DFT results

At the rev-vdW-DF2 level, the band of the rock of CH3 bonded to N (mixed with the antisymmetric N-C stretch of CH3 bonded to N; the 2nd highest in wavenumber of 3 such; 8 modes per cell) at the reacting site before the step O-Mo(NMe2)3* → O-MoH(NMe2)2* + MeN=CH2 (earlier: Mo(NMe2)4 binds at O-H and loses NMe2 as HNMe2) on α-cristobalite SiO2(101) with 4.9 single silanols per nm² (1.6 nm² cell) (remark: not checked against measurements) shows an infrared intensity (per cell, field normal to the surface) of 97 km/mol.